Calculations on the net deposition reaction WF6 (g) + 3⁄2 N2H4 (g) -> W (s) + 3⁄2 N2 (g) + 6 HF (g) with CCSD(T) with measured sublimation enthalpies yield a Δ_rH(298 K) of 0.27 eV.

With CCSD(T) with measured sublimation enthalpies, we obtain for the reaction Ni(Me-amd)2(g) → Ni(s) + CH3NC(CH3)NCH2(g) + CH3CHNCH3(g) + HCN(g) + H2(g) (Me-amd: N,N'-dimethylacetamidinate) a Δ_rH(298 K) of 2.02 eV.